Compound	Symmetry	System	Method	Defect formation energy [eV]
InAl6P4As3	R3m	neutral As-on-Al antisite (site 3 of 6), 42-atom cell, from the pure elements	DFT-r2SCAN	2.86